Calculated properties

3C-SiC [No. 216], Co substituting for C, spin-1/2 defect with net charge +2, off-site Co in a vacancy-interstitial-type geometry
functional: r2SCAN + T-matrix
remark: not checked against measurements; the defect's scattering is probably a little low; a charged defect's resonance can depend on the cell's size; leaves out scattering by the defect's spin or reorientation; rough, as a distortion around the defect is nearly unstable
f_res,min from the phonon scattering phase shifts, sharp or broad resonance: 2.4 THz